[r2SCAN] interstitial B at the (112)[1-10] symmetric tilt grain boundary in C11b MoSi2, most stable interstitial site, one solute atom per 0.82 nm² (remark: not checked against measurements): segregation energy from an interstitial site in bulk MoSi2 (negative if bound) = -1.34 eV